hexagonal CsCdCl3 (P63/mmc) by r²SCAN+rVV10 → modulus of rigidity 13 GPa, Young's modulus 34 GPa
L-SbOF by rev-vdW-DF2 → ΔHf -1.83 eV per atom